Calculated properties

a-SiO2 with 4.1 F atoms/nm², etch step (*O)SiF3 + H2O(g) → *OH + SiF3(OH)(g) (H2O breaking the last Si-O back bond; once the site has reacted with 1 HF), at the Si that starts bonded to F at 1.56, F at 1.57, F at 1.57 and O at 1.61 Å, whose 1.61 Å bond breaks, 1.45 nm² cell; r2SCAN+rVV10 (remark: one patch of a glass that a learned potential made; one site of one small amorphous model; the surface is metastable, as it has a lower form); Si-O distance at the transition state (a bond that the reaction forms): 1.72 Å; O-H distance at the transition state (a bond that the reaction forms): 1.31 Å; scissile O–H bond length in the transition structure: 1.12 Å; scissile Si–O bond length in the transition structure: 2.07 Å; lower bound for the imaginary wavenumber at the transition state: 832 cm⁻¹